| Compound | Space group | Theory | Result |
|---|---|---|---|
| rhombohedral BaNi<sub>2</sub>In | R-3m | r²SCAN | minimum Ni–In interatomic distance 2.57 angstrom; minimum Ba–Ni interatomic distance 2.99 angstrom |
| L21 LaAg<sub>2</sub>In | - | r²SCAN | shear modulus of elasticity 20.1 GPa; tensile modulus 55.1 GPa; ν 0.37; theoretical density 8.35 g/cm3; modulus of hydrostatic compression 72.2 GPa; A<sub>U</sub> 0.04 |
| YI3 | R-3 | r2SCAN shifted to the HSE06 gap with spin–orbit coupling | n(0) 2.09; high-frequency dielectric constant 4.35; n(589 nm) 2.18; long-wavelength birefringence 0.027; birefringence (λ = 589 nm) 0.037; V<sub>d</sub> 15 |
| triclinic C<sub>11</sub>H<sub>11</sub>BrS<sub>3</sub>Si | P-1 | r2SCAN+rVV10 | atomic volume 12.2 Å3/atom |
| rhombohedral K<sub>2</sub>Sn(SO<sub>4</sub>)<sub>2</sub> | R-3m | r²SCAN | minimum S–O interatomic distance 1.47 angstrom; minimum Sn–O interatomic distance 2.59 angstrom; minimum K–O interatomic distance 2.66 angstrom |
| orthorhombic TiRh<sub>3</sub>Ga<sub>2</sub> | Cmmm | r²SCAN | ε<sub>1</sub> at 633 nm 13; imaginary part of the dielectric constant at a wavelength of 633 nm 18 |
| ScAu2Si | Cmcm | r²SCAN | partial DOS of Sc 3d states at E<sub>F</sub> per eV and Sc atom 0.60; partial DOS of Au 5d states at E<sub>F</sub> per eV and Au atom 0.11; partial DOS of Si 3p states at E<sub>F</sub> per eV and Si atom 0.39 |
| tetragonal TiNb<sub>2</sub>Ge<sub>2</sub> | P4/mbm | r²SCAN | ħω_p 2.25 eV; √⟨v_F²⟩ 3.42 ×10⁵ m/s; ρ<sub>0λ</sub> product 35.4 ×10⁻¹⁶ Ω m²; ħω_p,min 2.11 eV; ω<sub>p</sub>,max 2.52 eV; product of bulk resistivity and mean free path (ρ<sub>0λ</sub>) along the optimal axis 28.3 ×10⁻¹⁶ Ω m² |